formula & space group & theory & bulk modulus [GPa] \\
\hline
tetragonal BaMn$_{2}$CmO$_{6}$ & P4/mmm & r2SCAN+U & 178 \\
monoclinic GaGe$_{4}$Ni$_{2}$Y$_{4}$ & C2/m & r²SCAN & 96 \\
orthorhombic Pb$_{2}$Pt$_{3}$Te$_{2}$ & Pmmn & r2SCAN+rVV10 & 45 \\
orthorhombic GaMn$_{3}$V$_{2}$ & Cmmm & r²SCAN & 95 \\
tetragonal Hg$_{6}$Th & P4/mmm & r²SCAN & 60 \\
tetragonal PdSe (palladium monoselenide) & P4$_{2}$/m & r2SCAN+rVV10 & 109 \\
La4BiTe7 & P-4m2 & r2SCAN+rVV10 & 58 \\
rhombohedral BBe$_{3}$Fe$_{2}$ & R-3m & r²SCAN & 185 \\